Simulation summary

When RuF₂Cl₂ (space group Cmmm) (fixed RuF₂Br₂ cell) is calculated with HSE06, the calculated bandgap is 2.71 eV. When Sc₂In₃YSb₆ (space group P3m1) is calculated with MGGAC, the near-Fermi-level density of states (DOS, window half-width ≈ 0.4 eV) is 0.336 states/eV per atom. When Hf₃Te₂ (space group I4/mmm) ((001) in-plane biaxial strain of -1.2%) is calculated with r2SCAN+D3(BJ), the near-Fermi-level density of states (DOS, window half-width ≈ 0.2 eV) is 0.357 states/eV per atom, the strain energy is 4.897 meV per atom and the mean in-plane normal stress in the tension-positive convention is -2.883 GPa. When La₂Pd₄GaAl₃ (space group P4̄m2) is calculated with r2SCAN+SOC, the atomic volume is 19.7 Å³ per atom. We ran rVV10 on C₆H₁₂S₂ (space group P1̄) and found that its atomic volume is 9.8 Å³ per atom. We ran SevenNet-0 (machine-learned potential) on SrCuSe2 (space group P4/mmm) and found that its incompressibility is 45 GPa. When hafnium trisulfide (HfS₃) (space group P2₁/m) (under uniaxial strain of -0.5% in the [010] direction) is calculated with HSE06+D3, the calculated bandgap is 1.88 eV. As measured, unstrained HfS3 (ZrSe3 type, P21/m) has an optical gap of 1.95 eV (diffuse reflectance spectroscopy). We ran PBEsol on MgGeAs2 (space group I-42d) and found that its formation energy per atom is -0.23 eV atom⁻¹. We ran rVV10 on carbon disulfide (CS₂) (space group Pa3̄) (at 2 GPa) and found that its atomic volume is 22.2 Å³ per atom. We ran PBEsol+DMFT on MoFe₄Au (space group F4̄3m) (+2% biaxial (001) strain at constant perpendicular cell length) and found that its calculated bandgap is 0.00 eV. We ran SevenNet-0 (machine-learned potential) on FePt₄PdAs (space group P4/mmm) and found that its Hill shear modulus is 55.72 GPa, its E_VRH is 151.7 GPa, its elastic stiffness c11 is 256.9 GPa, its elastic stiffness c12 is 167.0 GPa, its elastic stiffness c13 is 148.1 GPa and its elastic stiffness c33 is 212.2 GPa. We ran r²SCAN on Y₃AuZn₂Al₃ (space group P6̄2m) and found that its formation energy per atom is -0.66 eV atom⁻¹.